Simulation summary

Q: What does PBE0-D3(BJ)/SMD//B3LYP-D4 give for the aqueous reaction H15FSi10 (SMILES F[SiH]1[SiH]2[SiH2][SiH]3[SiH2][SiH]([SiH2]2)[SiH2][SiH]1[SiH2]3) + H2O → H17FOSi10 (SMILES O[SiH](F)[SiH]1[SiH2][SiH]2[SiH2][SiH2][SiH2][SiH]([SiH2]2)[SiH2]1) (1 M undissociated species in pure water, implicit solvent only) (remark: checked against only a few measurements)?
A: The ΔG_rxn at 25 °C is -40.2 kJ/mol.

Q: What does r2SCAN give for an O atom (bonded to 3 Ga; 3.08 Å from the defect) at an O vacancy (charge +2; the missing O was bonded to 1 In and 2 Ga; nearest metals Ga at 1.7 Å, Ga at 1.9 Å, In at 2.2 Å, In at 3.2 Å and Ga at 3.5 Å) in non-crystalline In-Ga oxide of metal composition In:Ga = 1:2 (remark: not checked against measurements; a learned potential made the glass; without the cell's charged background, about 0.2 eV higher per unit of positive charge; with the core hole its sign may differ)?
A: The O 1s binding energy shift in the initial-state approximation, relative to the O mean in the pristine film is 1.01 eV and the initial-state O 1s core-level shift (CLS) from the same atom's binding energy in the pristine structure is 0.38 eV.

Q: What does HSE06 give for the complex formed by interstitial H and the O self-interstitial in bixbyite In2O3 (charge 0, spin 1/2, about C1 symmetry, nucleus: O with 2 In at 2.13 to 2.18 Å and 1 O at 2.42 Å, part of the defect and with the most spin) (remark: this charge is never the stable one)?
A: The ¹⁷O A-tensor eigenvalue of smallest magnitude is 79.0 MHz, the ¹⁷O A-tensor eigenvalue of intermediate magnitude is 80.6 MHz, the ¹⁷O A-tensor eigenvalue of largest magnitude is -277 MHz and the core correction A1c to the ¹⁷O Fermi-contact hyperfine coupling is 103 MHz.

Q: What does HSE06 + Boltzmann transport with a constant mean free path give for Zn5Y (space group P6/mmm, hexagonal) (at the r2SCAN equilibrium geometry) (remark: the same calculation in r2SCAN missed its lab check)?
A: The effective carrier density derived from the magnitude of the averaged Hall coefficient at 295 K is 3.00 ×10²² cm⁻³ and the μ_Hall/ℓ (T = 295 K, MFP ℓ in nm) is 1.48 cm² V⁻¹ s⁻¹.

Q: What does r2SCAN on r2SCAN+rVV10 geometries give for a surface Ti atom (bonded to 5 O; 1.4 Å below the surface's top heavy atom; one of 6 alike) of clean rutile TiO2(110) surface (remark: less sure, as electrons probably drifted into a level that the hole pulls down)?
A: The Q_Bader of Ti (final state, incl. core-hole charge) is 2.08 e.

Task: estimate the PBE0-D3(BJ)//ωB97X-D3(BJ) result for dissociative electron ionisation of an isolated HfOF2 molecule into HfOF⁺, atomic fluorine and 2 outgoing electrons (remark: not checked against measurements).
Answer: thermochemical threshold Eth(0 K) 14.00 eV

Q: What does r2SCAN give for the complex formed by a P-for-Si substitution and the O self-interstitial in alpha-quartz SiO2 (space group P3221, trigonal) (charge state +1)?
A: The Bader charge of one O atom 0.8 Å from the defect center is -0.82 e, the Bader charge on a single O atom at 1.8 Å from the defect centre, the lower of 2 distinct values there is -1.56 e, the partial charge q from Bader analysis of one O atom 1.8 Å away from the defect center, the higher in signed value of 2 types there is -0.77 e, the Bader charge of one O atom 1.9 Å from the defect center is -1.57 e, the Bader charge of one O atom 2.0 Å from the defect center is -1.56 e and the Bader charge of one Si atom 3.0 Å from the defect center is 3.21 e.

Task: estimate the rev-vdW-DF2 on r2SCAN+rVV10 geometries result for lone Ta atom on a substrate-free pristine GaSe single layer (remark: not checked against measurements; a trap on the path costs more to leave; the highest hop lies on one face, not in the crossing).
Answer: ΔE‡ for passage through the sheet, relative to the landing site 0.13 eV

Task: estimate the r2SCAN+rVV10 result for an I atom (bonded to Si, and to Ni of the surface) of intact adsorbed SiI4 on NiAl(110) (clean surface) (surface coverage 1.08 nm⁻²) (remark: at best metastable, as a reacted form is lower).
Answer: d(I–Si) 2.58 Å, adsorbate–surface I–Ni bond length 2.66 Å and vertical distance above the highest heavy atom of the adsorbate-free surface 2.5 Å

Task: estimate the transition-state theory on ωB97M-V//PBE0-D3(BJ) result for the gas-phase reaction AlMe2Et → AlHMe2 + C2H4 (remark: not checked against measurements).
Answer: decadic logarithm of k∞ in s⁻¹ at a temperature of 200 °C -3.0, decadic logarithm of k∞ in s⁻¹ at a temperature of 300 °C -0.4 and decadic logarithm of k∞ in s⁻¹ at a temperature of 400 °C 1.5

Task: estimate the HSE06//r2SCAN+rVV10 result for initially bare Si(100), with buckled dimers (p(2×2)), after adsorbing 3.4 Br per nm² (1.18 nm² cell) (remark: r2SCAN+rVV10 missed its lab check on level shifts).
Answer: vacuum level shift relative to the unmodified surface, referenced to the electrostatic potential deep in the slab 0.37 eV

Q: What does ωB97M-V//ωB97X-D3(BJ) give for dissociative electron ionisation of isolated Ta(OH)2 (products: Ta(OH), OH⁺, 2 e⁻) (remark: not checked against measurements; a ground state's spin is unsure)?
A: The thermochemical threshold Eth(0 K) is 18.84 eV.

Q: What does RPBE ΔSCF on r2SCAN+rVV10 geometries give for a Hf atom (bonded to 4 O, and to 2 Cu of the surface) of intact adsorbed Hf(OMe)4 on pristine Cu(111) (surface coverage 1.14 nm⁻²) (remark: its lab check passed, but had no case like this; its calibration, in a metal, may not carry over; less sure for a transition metal in a compound)?
A: The Fermi-referenced Hf 4f7/2 XPS binding energy calibrated to a single measured peak is 15.71 eV.

Task: estimate the r2SCAN-D4//PBE0-D3(BJ) result for the gas-phase reaction ReBr3 → ReBr2 + Br.
Answer: BDE_298 277.7 kJ/mol

Q: What does PBEsol ΔSCF on r2SCAN+rVV10 geometries give for an O atom (bonded to H and C, and to Ti of the surface; donating an H bond to N) of intact adsorbed EtOH on bare TiN(100) (coverage 0.86 per nm²) (remark: not checked against measurements; the hole is probably overscreened in this small cell)?
A: The core-level O 1s binding-energy shift (relative to O bonded to H and C in gaseous EtOH, after adding the adsorbate-free surface's work function) is -1.81 eV.

Task: estimate the r2SCAN+rVV10//rev-vdW-DF2 result for SiCl4/C54-TiSi2(131) (Si/Ti-terminated, axis convention a < b < c) (remark: the same calculation in rev-vdW-DF2 missed its lab check on binding energies).
Answer: adsorption Gibbs free energy ΔG_ads(T, p) at T = 200 °C and p = 10 Pa, harmonic approximation 0.36 eV, adsorption Gibbs free energy ΔG_ads(T, p) at T = 300 °C and p = 10 Pa, harmonic approximation 0.59 eV and adsorption Gibbs free energy ΔG_ads(T, p) at T = 400 °C and p = 10 Pa, harmonic approximation 0.82 eV

Q: What does rev-vdW-DF2//r2SCAN+rVV10 give for the reaction Ge-H* + AlMe2(OiPr) → Ge-AlMe(OiPr)* + CH4 (ligand exchange on a hydrogen-ended surface) on Ge(100)-(2×1), with one H on each dimer atom (1.28 nm² cell) (remark: not checked against measurements)?
A: The activation energy with respect to the adsorbed reactant is 0.89 eV, the ETS relative to separated reactants is 0.35 eV, the reverse barrier from the adsorbed products is 1.55 eV and the overall reaction barrier, maximum energy rise from any state to a subsequent state, including product desorption is 0.89 eV.

Q: What does r2SCAN with a full core hole give for an O atom (neighbours Ga at 1.85 Å (which has 4 O), Zn at 1.96 Å (4 O), Zn at 2.06 Å (4 O), In at 2.27 Å (6 O); 2.86 Å from the defect) at an O vacancy (charge +2; the missing O was bonded to 1 In, 1 Ga and 2 Zn; nearest metals Zn at 2.4 Å, In at 2.4 Å, Zn at 2.6 Å, Ga at 2.8 Å and Ga at 3.6 Å) in amorphous In-Ga-Zn-O (In:Ga:Zn = 1:1:2) (1 eV line broadening, absolute energy scale set by the measured peak of ZnO) (remark: not checked against measurements; a learned potential made the glass; includes a lasting rearrangement of the glass)?
A: The O K-edge σ_abs at peak 1 of 4 is 0.81 Mb, the σ_peak (O K-edge, 2nd of 4 peaks) is 0.93 Mb, the O K-edge XANES intensity at the top of peak 3 of 4 (as a cross section) is 0.89 Mb and the σ_abs at the 4th of 4 O K-edge maxima is 0.49 Mb.

Q: What does r2SCAN give for substitutional Si on the Ru site at the Σ5(210)[001] symmetric tilt grain boundary of CsCl-type RuAl (GB solute coverage = 0.84 atoms nm⁻²)?
A: The shortest Si-Ru contact is 2.36 Å, the shortest Si-Al contact is 2.57 Å and the GB expansion along the plane normal, referenced to the clean GB is -0.02 Å.

Q: What does rev-vdW-DF2 give for the reaction Ir(Me-amd)* + O* → Ir(CH3NC(CH3)NCH2)* + OH* on Ir(111) (Me-amd: N,N'-dimethylacetamidinate)?
A: The carbon-hydrogen distance in the activated complex (bond being broken) is 1.54 Å, the dTS(H-O), forming bond is 1.11 Å, the magnitude of the imaginary frequency at the transition state in the rigid-slab approximation is 681 cm-1, the net atomic Bader charges summed over the adsorbate in the transition state is -0.28 e and the zero-point energy correction to the forward activation energy is -0.17 eV.

Task: estimate the transition-state theory on PBEsol with r2SCAN+rVV10's prefactor result for an Al self-adatom on Al(110) (remark: the same calculation in r2SCAN+rVV10 missed its lab check on barriers).
Answer: per-path rate constant for hopping in the direction with the second-lowest barrier at 25 °C 0.00049 s⁻¹, per-path rate constant for hopping in the direction with the second-lowest barrier at 100 °C 0.78 s⁻¹, per-path rate constant for hopping in the direction with the second-lowest barrier at 250 °C 3500 s⁻¹ and per-path rate constant for hopping in the direction with the second-lowest barrier at 400 °C 370000 s⁻¹

Q: What does r2SCAN+rVV10 give for the reaction Hf-O + HF → Hf-F + H-O of one molecule with one Hf-O bond in a-Hf2Si2O5N2 (one bond picked for low TS energy, r = 2.04 Å, attacked Hf coordination: 2 N + 3 O, leaving O coordination: 3 Hf (100°, 143° to the bond)) (remark: this method missed its lab check on reaction energies; a learned potential made the glass; the search is unsure in glasses with a metal; the attacked bond doesn't fully break)?
A: The E(product) − E(empty glass) − E(free molecule) is -1.12 eV.

Task: estimate the PBEsol ΔSCF on r2SCAN+rVV10 geometries result for an N atom (bonded to O, and to 3 Rh of the surface) of intact adsorbed NO on bare Rh(111) (coverage 1.01 per nm²) (remark: not checked against measurements).
Answer: N 1s chemical shift from nitrogen bonded to 3 H in the free NH3 molecule, vacuum-referenced by adding the adsorbate-free surface's work function 0.31 eV

Task: estimate the r2SCAN+rVV10//rev-vdW-DF2 result for SiBrN(CH3)2* dissociation to SiN(CH3)2* + Br* over Si-terminated TiSi(210) (lattice constants b < c < a) (remark: the same calculation in rev-vdW-DF2 missed its lab check).
Answer: forward activation barrier from the adsorbed reactant 0.09 eV

Q: What does HSE06 (partly with r2SCAN force constants) + T-matrix and Boltzmann transport give for Br on Ge's site in zinc-blende GeSi (space group F-43m) (ordered model, charge +1, no free-carrier scattering, 1e20 defects/cm³) (remark: the same calculation in r2SCAN missed its lab check on dopants that give free carriers; rough, as its electronic state depends on the k-points; the real, disordered material conducts heat much less well; rough, as an atom is too loosely held to be harmonic)?
A: The mean inverse phonon lifetime at 0.5 THz from the defect mass difference alone is 9.5e-05 ns⁻¹, the mean inverse phonon lifetime at 1 THz from the defect mass difference alone is 0.0017 ns⁻¹, the mean inverse phonon lifetime at 1.5 THz from the defect mass difference alone is 0.010 ns⁻¹, the mean inverse phonon lifetime at 2 THz from the defect mass difference alone is 0.046 ns⁻¹, the mean inverse phonon lifetime at 3 THz from the defect mass difference alone is 0.77 ns⁻¹ and the mean inverse phonon lifetime at 4 THz from the defect mass difference alone is 0.92 ns⁻¹.

Q: What does r2SCAN give for an O vacancy with added F near the interface of amorphous Al2O3 on β-Ga2O3(-201) (1.1 Å into the amorphous Al2O3 from interface 1) (remark: one site in one model; not checked against measurements)?
A: The binding energy (positive if bound) relative to interstitial F 5.2 Å into the amorphous Al2O3 (Fermi level at the CBM of β-Ga2O3) is 3.21 eV.

Q: What does r2SCAN+rVV10 on rescaled r2SCAN geometries give for C bound to a monovacancy in Nb (space group Im-3m, cubic) (remark: not checked against measurements)?
A: The log₁₀(N_vac/N_host) for a trapped C fraction of 0.5 at T = 100 °C is -6.6, the log₁₀(N_vac/N_host) for a trapped C fraction of 0.5 at T = 400 °C is -4.0 and the log₁₀(N_vac/N_host) for a trapped C fraction of 0.5 at T = 800 °C is -2.9.

Task: estimate the RPBE on rescaled r2SCAN geometries result for F bound to the Ir vacancy in IrO2 (space group P42/mnm, tetragonal) (F with 2 Ir and 1 O neighbors, host O shifted to off-lattice positions) (remark: not checked against measurements).
Answer: binding energy of interstitial fluorine to the vacancy excluding ZPE (positive for attraction) 1.24 eV and zero-point-corrected vacancy binding energy E_bind of interstitial F (ZPE from r2SCAN, positive when binding is favorable) 1.25 eV

Q: What does r2SCAN+rVV10 give for P21/c Hf0.5Zr0.5O2 with 3.12% of the cations replaced by La and 3.12% by Ta (stress-free, Hf15Zr15LaTaO64 SQS supercell, one configuration)?
A: The monoclinic angle β is 98.9 ° and the volume per cation site is 34.85 Å3.

Task: estimate the DD-r2SCAN result for the Si self-interstitial in 4H-SiC (total spin moment of 1 μB in the -1 charge state and 0 μB in the -2 charge state) (remark: one charge is never the lowest (negative U); such values missed their lab check).
Answer: vertical electron photoionization energy of the defect in charge state -2 0.98 eV and vertical PL energy, valence band hole captured by the defect at q = -2 2.52 eV

Task: estimate the RPBE//rev-vdW-DF2 result for Mo(CH2CHCHCH2)3(g) + 6 HCHO(g) → Mo(s) + 6 C2H2(g) + 6 CO(g) + 9 H2(g) (remark: this method missed its lab check, putting depositions too far uphill).
Answer: ΔEel for the reaction 13.43 eV, Gibbs free energy of reaction at 200 °C and 1 bar partial pressure of each gas 1.74 eV, Gibbs free energy of reaction at 300 °C and 1 bar partial pressure of each gas -0.26 eV and Gibbs free energy of reaction at 400 °C and 1 bar partial pressure of each gas -2.28 eV

Task: estimate the PBE0-D3(BJ)//ωB97X-D3(BJ) result for the gas-phase dissociative electron attachment e⁻ + MoO2Cl(NEtMe) → MoO2Cl⁻ + NEtMe (remark: not checked against measurements; a ground state's spin is unsure).
Answer: thermochemical threshold Eth(0 K) 1.13 eV